Simulation summary

Within rev-vdW-DF2, the reaction Si2H6* → 2 SiH3* on Si-terminated PtSi(011) (axes b < a < c) precovered with 15.8 Si per nm² (slab area 1.58 × 10⁻¹⁴ cm² per cell) (remark: the search may have missed a lower arrangement of the layer) is found to have a breaking Si–Si bond length in the transition state of 2.61 angstrom, a modulus of the imaginary harmonic frequency of the transition structure on a rigid slab of 213 cm^-1, a q_Bader(ads) at the TS of 0.00 e and a zero-point energy correction to the forward activation energy of -0.05 eV.